{"compound": "cyclopentadienyl on HfN(100) with mixed Hf–N termination", "system": "1.54 nm² cell", "method": "rev-vdW-DF2", "remark": "not checked against measurements; the program warned about an electronic state", "E_f per adsorbate at 3.2 nm⁻² (average, referenced to CH4(g) and H2(g)) [eV]": 4.30, "E_f per adsorbate at 3.9 nm⁻² (average, referenced to CH4(g) and H2(g)) [eV]": 4.60, "E_f per adsorbate at 4.5 nm⁻² (average, referenced to CH4(g) and H2(g)) [eV]": 4.79}
{"compound": "an adlayer of atomic B on Cu(111)", "system": "0.9 nm² cell", "method": "rev-vdW-DF2", "E_f per adsorbate at 1.1 nm⁻² (average, referenced to BH3(g) and H2(g)) [eV]": 0.87, "E_f per adsorbate at 23.3 nm⁻² (average, referenced to BH3(g) and H2(g)) [eV]": -0.78}